Simulation summary

Calculations on a (11-20) slab of rhombohedral YWN3 (No. 161) with r²SCAN yield an ionization potential of 5.76 eV.
With r2SCAN+rVV10, we obtain for a (130) slab of orthorhombic potassium calcium iodide (KCaI3) (No. 63) an ionization potential of 5.90 eV.